TiCl₄ (I-42m, No. 121) by vdW-DF-cx -> lowest optical-branch frequency at the BZ center (negative for an imaginary mode) 61.81 cm⁻¹
B1 HfC by DFT-LDA -> atomic volume 11.9 A^3/atom